DFT results

HSE06 run on tetragonal IrAuSn₄ [#123] finished: volume = 23.0 Å³ per atom
PET-OMat-S (machine-learned potential) run on tetragonal ZrTiAg [#107] finished: volume = 19.4 Å³ per atom